Computed values

Compound	Space group	Case	lab value	Theory	Remark	Result
Zr2N2O	I4/mmm	+3% biaxial strain in the (100) plane	-	PBEsol	-	lowest zone-centre optic mode frequency (negative when imaginary) 160.7 cm^-1; mean electronic dielectric constant ε∞ 5.942; isotropically averaged refractive index n(λ → ∞) 2.438
tetragonal Zr2Hf4TaMoGe4	I4mm, No. 107	-	-	PBEsol	-	elastic stiffness coefficient c33 297.6 GPa; elastic stiffness coefficient c44 24.74 GPa; ν (Hill average) 0.380; longitudinal wave velocity of the polycrystalline aggregate 4.202 km/s; isotropic aggregate VS 1.851 km/s; elastic Debye temperature θD 236.4 K
hexagonal CaLiGe	P6_3/mmc, No. 194	-	-	PBEsol	-	cell volume per atom 21.0 Å3/atom
cubic Cr6AlP	Pm-3, No. 200	-	-	r2SCAN	-	cell volume per atom 11.3 Å3/atom
rhombohedral NiTiO3	R32, No. 155	R32 ordering, 88% unlike pairs	NiTiO3 (trigonal, R-3): ordered moment 2.2 μB (for Ni, 4.2 K)	mTASK	not the ground state	largest local magnetic moment (spin contribution) 1.706 μB
tetragonal CsAg2PS4	I-42m, No. 121	-	-	optB88-vdW	-	cell volume per atom 24.9 Å3/atom
Rb2LaReN4	I-4	-	-	HSE12s	-	calculated Eg 2.91 eV
Au2SnSb2	R-3m	-3% biaxial strain in the (0001) plane	-	r2SCAN	-	cell volume per atom 23.9 Å3/atom
orthorhombic RuC4O4	Ibam, No. 72	-	-	LDA	doubtful	average electron effective mass 2.27 m_e
trigonal ordered In0.25Al0.75Sb0.25As0.75	P3m1, No. 156	-	-	r2SCAN	-	average electron effective mass 0.12 m_e
orthorhombic CeGa	Cmcm, No. 63	-	-	LDA	-	N(E) within ~0.2 eV of EF 3.739 states/eV per atom; ⟨vF⟩ 0.768 10⁵ m/s; spin polarization around the Fermi energy 56.96 %; largest local magnetic moment (spin contribution) 0.546 μB
cubic Sr2YFeO6	Fm-3m, No. 225	-	-	vdW-DF2	-	cell volume per atom 13.9 Å3/atom
hexagonal LuI3	P6_3/m, No. 176	-	-	rev-vdW-DF2	doubtful: the differences between the cells may be largely numerical noise or rounding	average electron effective mass 0.74 m_e
tetragonal Sr3Hf2S7	I4/mmm, No. 139	-	-	PET-OMat-S (machine-learned potential)	without LO-TO splitting	ω_max(Γ) 386 cm^-1
orthorhombic La2CoFeSi4	Amm2, No. 38	-	-	RPA@r2SCAN	-	heat of formation -0.63 eV/atom
tetragonal Zn2AlO4	I4/mmm, No. 139	-	-	PBEsol	-	heat of formation -1.53 eV/atom
NiAgRh3	Cm	-	-	r2SCAN	-	magnetic moment per atom 0.33 μB/atom
tetragonal CdSnSeTe	I-4m2, No. 119	-	-	MACE-MPA-0 (machine-learned potential)	without LO-TO splitting	ω_max(Γ) 121 cm^-1
monoclinic Y2WMoGe2C	Cm, No. 8	+3% strain applied along the [001] axis	-	PET-OMAD-S (machine-learned potential)	-	cell volume per atom 17.8 Å3/atom
tetragonal Cs3NbO4	I-42m, No. 121	-	-	LDA	-	hole effective mass mh* harmonically averaged over directions 2.619 m_e
β-Al2TiO5	Cmcm	+2% uniaxial strain along [001], other dimensions held	-	TASK	-	calculated Eg 3.88 eV
tetragonal La2NiPtGa4Al8	I4/mmm, No. 139	-	-	r2SCAN+rVV10	-	cell volume per atom 18.3 Å3/atom
hexagonal ZnAuSb	P6_3mc, No. 186	-	-	SevenNet-0 (machine-learned potential)	doubtful: it relaxed to a cell whose proportions differ from the given one's by over 8%	heat of formation -0.11 eV/atom
CaAl2Te4	P-42m	-	-	r2SCAN+rVV10	-	calculated Eg 1.55 eV